Simulation summary

BaPt$_{2}$Y (#123) (on the lattice of CaYPt2) was studied in HSEsol+SOC, where its calculated band gap equals 0.00 eV.

Al$_{2}$N$_{7}$Sc$_{5}$ (#166) was studied in DFT (r2SCAN), where its mean electron effective mass equals 0.33 m_e.

Within DFT (r2SCAN), Ga$_{2}$InN$_{4}$Y (#82) (-3.6% biaxial strain in the (001) plane) is found to have a volume of 13.6 Å³/atom.

AgTi$_{3}$ (#223) was studied in PET-MAD-S 1.6 (machine-learned potential), where its formation energy equals 0.03 eV/atom.

Within TASK, In2Si4O11 (P-1) is found to have a mean electron effective mass of 0.78 m_e.

Within DFT (r2SCAN), Rh$_{3}$Sn (#69) is found to have a volume of 15.1 Å³/atom.

AlLaN$_{4}$Sc$_{2}$ (#160) was studied in PET-OMAD-S (machine-learned potential), where its elastic constant C44 equals 76.87 GPa, its Poisson's ratio (Hill average) equals 0.329, its longitudinal speed of sound in a polycrystal equals 6.969 km/s, its transverse speed of sound in a polycrystal equals 3.518 km/s and its elastic Debye temperature equals 514.8 K.

Within DFT (r2SCAN), α-Ga2O3 (R-3c) is found to have a density of 6.407 g/cm³, a mean distance to the nearest neighbour of 1.932 Å, a lattice constant a of 4.998 Å, a lattice constant c of 13.47 Å and a shortest distance from Ga to another atom of 1.932 Å. Experiment gives it a density of 6.4666 g/cm³ (α, corundum) and a = 4.98, c = 13.49 Å (corundum type).

Ga$_{3}$InP$_{3}$Sb (#6) (+2.25% shear strain between [010] and [100]) was studied in BEEF-vdW, where its lowest optical phonon at the zone centre (negative if imaginary) equals 46.22 cm⁻¹.

Within MS2, AlBaCdGa$_{2}$ (#119) is found to have a density of states within about 0.2 eV of the Fermi level of 0.294 states/eV per atom.

Within DFT-LDA, Zn4SSe2Te (I-42m) is found to have a hole mass (harmonic mean over directions) of 0.252 m_e, a shear modulus (Hill average) of 31.38 GPa, a Young's modulus (Hill average) of 81.92 GPa, an elastic constant C11 of 96.67 GPa and an elastic constant C12 of 56.41 GPa.

Within DFT-LDA, 1T-S$_{2}$V (-1.2% uniaxial strain along [11-20]) is found to have a density of states within about 0.2 eV of the Fermi level of 0.634 states/eV per atom, a mean Fermi velocity of 3.694 10⁵ m/s, a largest spin moment on one atom of 0.000 μB, an energy relative to the unstrained cell of 1.446 meV/atom and a uniaxial stress, positive in tension of -2.425 GPa.

HgSe$_{2}$Zn (#31) was studied in hybrid DFT (HSE06) (remark: doubtful: it includes the strain energy of another functional's geometry), where its formation energy equals -0.57 eV/atom.

Within hybrid DFT (HSE06), SrMn2Sn2 (I4/mmm) (remark: doubtful: the cell is unstable against strain in DFT) is found to have a shear modulus (Hill average) of 30.49 GPa, a Young's modulus (Hill average) of 75.39 GPa, a Poisson's ratio (Hill average) of 0.236, a longitudinal speed of sound in a polycrystal of 3.989 km/s, a transverse speed of sound in a polycrystal of 2.344 km/s and an elastic Debye temperature of 261.0 K.

Li$_{2}$Na$_{2}$O$_{4}$Sn (#12) was studied in hybrid DFT (HSE06) (remark: doubtful), where its hole mass (harmonic mean over directions) equals 1.700 m_e.

CrCu$_{2}$S$_{4}$ (#111) (+2% biaxial strain in the (001) plane) was studied in SCAN0, where its calculated band gap equals 2.06 eV.